Computed values

- CuAl$_2$ (copper dialuminide) (space group I4/mcm), neutral Vac$_{Cu}$ defect, removed Cu referred to the pure element: PBEsol on rescaled r²SCAN geometries (remark: not checked against measurements) defect formation energy 1.15 eV